Task: estimate the r²SCAN result for Na₃La₂AcTe₆ in C2/m.
Answer: average distance between Ac and its 6 nearest neighbours 3.321 angstrom and average distance between La and its 6 nearest neighbours 3.249 angstrom